First-principles data

When the recoil ejection of F from the surface of a-HfO2 with each replaced O exchanged for 2 F, 0.8 per nm², starting from the bare surface (single trajectory, F bonded to 2 Hf atoms of the slab and 0.57 Å lower than the highest atom, given 9.467 eV of kinetic energy along the outward normal, 1.19 nm² supercell, T = 0 K) is calculated with r2SCAN molecular dynamics (remark: the fragment may still share charge with the slab where its flight was stopped; a learned potential made the glass), the outward z-displacement of F at time 50.77 fs is 3.57 angstrom and the outward z-displacement of F at time 60.87 fs is 4.06 angstrom.
When the recoil ejection of F from the surface of rearranged form of fluorinated β-Ga2O3(010), with terminal F and bridging F (single trajectory, F bonded to 2 Ga atoms of the slab and 0.31 Å lower than the highest atom, given 6.866 eV of kinetic energy along the outward normal, 1.37 nm² supercell, T = 0 K) is calculated with r2SCAN molecular dynamics, the outward z-displacement of F at time 6.65 fs is 0.54 angstrom, the outward z-displacement of F at time 14.44 fs is 1.07 angstrom, the outward z-displacement of F at time 22.54 fs is 1.51 angstrom, the outward z-displacement of F at time 35.24 fs is 2.03 angstrom, the outward z-displacement of F at time 51.75 fs is 2.56 angstrom and the outward z-displacement of F at time 69.75 fs is 3.04 angstrom.
When the recoil ejection of F from the surface of TiN(100) with each replaced N exchanged for 3 F, 2.8 per nm², starting from the bare surface (single trajectory, F bonded to 4 Ti atoms of the slab and 2.13 Å lower than the highest atom, given 7.93 eV of kinetic energy along the outward normal, 0.71 nm² supercell, T = 0 K) is calculated with r2SCAN molecular dynamics (remark: the fragment may still share charge with the slab where its flight was stopped), the outward z-displacement of F at time 54.36 fs is 3.58 angstrom and the outward z-displacement of F at time 65.52 fs is 4.07 angstrom.